Computed values

- surface reaction Ru(dmpd)2* -> Ru(CH3C(CH)CHC(CH2)CH3)(dmpd)* + H* over the (0001) facet of Ru precovered with 3.8 NH per nm², 1.59 nm² cell, dmpd: 2,4-dimethylpentadienyl: harmonic transition-state theory on rev-vdW-DF2 (remark: this method missed its lab check on clean surfaces' barriers; may be too fast, as any rise to the separated fragments isn't counted) log10 of the forward rate constant in s⁻¹ (200 °C) 13.0, log10 of the forward rate constant in s⁻¹ (300 °C) 13.1, log10 of the forward rate constant in s⁻¹ (400 °C) 13.1
- reactant complex of the gas-phase oxidative addition Rh(hfac)(CO) + SiH2Cl2 → Rh(SiH2Cl)(hfac)Cl(CO), singlet; hfac: hexafluoroacetylacetonate: r²SCAN-D4//ωB97X-D3(BJ) (remark: not checked against measurements) enthalpy at 298 K relative to the separated reactants -98.1 kJ/mol
- NbBr5 on Si-terminated NbSi2(10-12) with 6.5 Br atoms per nm² preadsorbed, supercell area of 1.53 nm²: optB88-vdW//rev-vdW-DF2 (remark: the same calculation in rev-vdW-DF2 missed its lab check on clean surfaces; the surface itself rearranges; an adsorbed state may be short-lived; it may split as it lands; it binds differently on the clean surface) change in adsorption energy from the clean surface (positive if weaker) 1.97 eV
- the reaction WCl6(g) + 3 HCOOH(g) → W(s) + 3 CO2(g) + 6 HCl(g): ωB97M-V with measured sublimation enthalpies (remark: this method missed its lab check) reaction enthalpy at 298 K -0.75 eV
- [Mo(C6H5O7)(H2O)3] dissolved in water, octahedral, quartet, ligand bound by 1 alcohol O and 2 carboxyl O, protonated at carboxyl O; ligand, in any protonation state: citrate: B3LYP-D4/C-PCM with no outer waters highest harmonic wavenumber 3805 cm-1
- a single In adatom at an A step (with a square microfacet) of Re(0001): r²SCAN+rVV10 energy at the step's foot relative to the terrace -0.794 eV
- Ag in Fm-3m, Cl trapped at a vacancy, vacancies in equilibrium, under 1 bar each of HCl and H2, if no compound forms: RPBE on rescaled r²SCAN geometries (remark: not checked against measurements) log10 of the solubility in Cl atoms per host atom (100 °C) -21.2, log10 of the solubility in Cl atoms per host atom (400 °C) -13.5, log10 of the solubility in Cl atoms per host atom (800 °C) -9.9
- α-stannous oxide in P4/nmm, no. 129, F–N defect pair (F_O–N_O), charge 0, C2 symmetry, local vibrational mode: the only one: DFT-r2SCAN (remark: its lab check passed, but had no case like this) isotope shift of the harmonic wavenumber (¹⁵N in place of ¹⁴N at the defect's N) -13.2 cm-1
- initially bare monoclinic HfO2(-111), after replacing 6.9 O per nm² by 2 Br each, removal of one surface atom as HfBr4(g), 1.31 nm² cell: RPBE//r²SCAN+rVV10 (remark: not checked against measurements; a rebuilt layer, which a real surface needn't reach; an upper bound) removal energy (at the easiest site found, with any ligands taken from the surface) -1.30 eV
- AbC BcA-stacked HfSSe/HfSe2 heterobilayer with HfSSe on top, ordered Se-Hf-S from the bottom, stacking listed bottom to top, anions in uppercase, layers strained to a common in-plane lattice constant: HSE06-D3(BJ) on r²SCAN+rVV10 geometries (remark: not checked against measurements) electrostatic potential step (vacuum above minus below) 61.7 mV
- diamond cubic Si in Fd-3m, Au on Si's site next to interstitial Cr, charge +1, spin 1, about C3v symmetry, nucleus: Si with 4 Si at 2.34 to 2.41 Å and 1 Cr at 2.50 Å, 2.5 Å from the atom with the most spin, mean of 3 alike: r²SCAN on HSE06 geometries (remark: may be spin-contaminated; the isotropic part lacks core polarization) isotropic ²⁹Si hyperfine coupling a 22.3 MHz, axial ²⁹Si hyperfine coupling b (A∥ = a + 2b) 2.45 MHz
- rearranged, initially bare monoclinic ZrO2(001) surface at an adsorbed HBr coverage of 0.9 nm⁻², 1.07 nm² supercell: r²SCAN+rVV10 (remark: from a provisional projection) mean Br-Zr ICOHP (added Br bonded to 2 Zr) -2.69 eV, mean Br-Zr bond order ICOBI (added Br bonded to 2 Zr) 0.45
- orthorhombic HfO2(100) film on an amorphous Al2O3 substrate, O atom (bonded to 3 Al at 1.83 to 1.92 Å and 1 Hf at 2.38 Å; 0.8 Å into the amorphous Al2O3 from the interface) in a stack: PBEsol ΔSCF on HSE06 geometries (remark: atoms' shifts narrowly missed their lab check; one small model of the interface) core-level O 1s binding-energy shift (relative to the mean line inside the amorphous Al2O3) 0.08 eV, initial-state part of the O 1s shift (relative to the mean line inside the amorphous Al2O3) 0.42 eV, final-state (screening) part of the O 1s shift (relative to the mean line inside the amorphous Al2O3) -0.34 eV
- silver interstitial in amorphous Zn2SiO4, charge state q = +1, lowest-energy site per supercell, averaged over supercells: DFT-r2SCAN (remark: this method missed its lab check; a learned potential made the glass) distance from Ag to its nearest atom 2.17 Å
- amorphous multicomponent oxide with In, Ga and Zn cations in a mole ratio of 1:3:2, O atom (bonded to 2 In and 1 Ga; 3.01 Å from the defect) at interstitial H (charge -1; as H on metal; nearest metals Zn at 1.8 Å, In at 2.0 Å, Zn at 2.0 Å, Ga at 3.1 Å and Zn at 3.6 Å): DFT-r2SCAN (remark: such values missed their lab check; a learned potential made the glass; usually not the lowest form at this charge; includes a lasting rearrangement of the glass) quadrupole coupling C_Q of ¹⁷O 4.94 MHz, field-gradient asymmetry η 0.48
- amorphous SiO2 with 4.1 OH per nm², reaction O-H* + O-La(C5H5)2* → (O)2La(C5H5)* + CpH (later ligand exchange; following O-H* + LaCp3 → O-La(C5H5)2* + CpH; the grafted La is bonded to one O and two OH of the surface), 1.45 nm² cell: transition-state theory on rev-vdW-DF2//r²SCAN+rVV10 (remark: r2SCAN+rVV10 missed its lab check on barriers; a higher saddle may lie on the way; one patch of a glass that a learned potential made) log10 of the rate constant of crossing the barrier in s⁻¹ (100 °C) 4.5, log10 of the rate constant of crossing the barrier in s⁻¹ (200 °C) 6.3, log10 of the rate constant of crossing the barrier in s⁻¹ (300 °C) 7.4, log10 of the rate constant of crossing the barrier in s⁻¹ (400 °C) 8.2